## Zr2Ta2MoC5 (space group Cm), tin atom occupying a tantalum lattice site (Sn_Ta) (site 1 of 2), 1 out of 6
r²SCAN+SOC results
remark: doubtful: it includes the strain energy of another functional's geometry
ΔE_sub: 5.6 eV

## MoPt4Ni3 (space group C2/m), gold atom occupying a nickel lattice site (Au_Ni) (next to 4 Mo and 8 Pt), 1 out of 12
r²SCAN+rVV10 results
remark: doubtful: it includes the strain energy of another functional's geometry
ΔE_sub: 1.0 eV

## ordered GaP0.5Sb0.5 (space group P1), cadmium atom occupying a gallium lattice site (Cd_Ga) (site 4 of 6), 1 out of 12
r2SCAN results
ΔE_sub: 1.0 eV

## IGZO (space group R3m), germanium atom occupying a zinc lattice site (Ge_Zn), 1 out of 4
r²SCAN+SOC results
ΔE_sub: 2.5 eV

## stannite Cu2HgSnS4, vanadium atom occupying a tin lattice site, 1 out of 4
AM05 results
remark: doubtful: it includes the strain energy of another functional's geometry
ΔE_sub: -0.7 eV

## Al3BP3As (space group Pmm2), carbon atom occupying an arsenic lattice site (C_As), 1 out of 4
r²SCAN+D3(BJ) results
ΔE_sub: 1.3 eV

## Zr3Ti3SiAs2 (space group P31m), phosphorus atom occupying an arsenic lattice site (P_As), 1 out of 6
PBEsol results
ΔE_sub: -0.5 eV

## Zn2SiF8 (space group C2/m), chlorine atom occupying a fluorine lattice site (Cl_F) (2-fold site), 1 out of 24
PBEsol results
ΔE_sub: 2.5 eV

## BaCaLa2Rh (space group P2/m), cadmium atom occupying a calcium lattice site (Cd_Ca), 1 out of 6
PBEsol results
ΔE_sub: -0.3 eV

## Hf4CN (space group I41md), boron atom occupying a nitrogen lattice site (B_N), 1 out of 6
MACE-MPA-0 (machine-learned potential) results
ΔE_sub: 3.1 eV

## MnAl12 (space group Im-3), Ag substituting for Mn, 1 in 4
PBEsol results
remark: doubtful
ΔE_sub: 2.0 eV

## Bi3InSe6 (space group Cm), silicon atom occupying a bismuth lattice site (Si_Bi) (site 1 of 3), 1 out of 9
PBEsol results
remark: doubtful: it includes the strain energy of another functional's geometry
ΔE_sub: 1.0 eV